Calculated properties

SrHfIr2Al (I-4m2), neutral Ir vacancy, vs. pure elements, 25 atoms/cell | r²SCAN+SOC (remark: doubtful: it includes the strain energy of another functional's geometry) | energy of formation: 2.79 eV
BaCaMgAu2 (I-4m2), neutral Ca vacancy, vs. pure elements, 25 atoms/cell | r²SCAN+SOC (remark: doubtful: it includes the strain energy of another functional's geometry) | energy of formation: 1.26 eV